Bi2Sb2SeSTe4 [No. 10] | SCAN (remark: doubtful: it includes the strain energy of another functional's geometry) | energy of mixing from BiSbSeTe2 and BiSbSTe2 in the P2/m structure: 3.654 meV/atom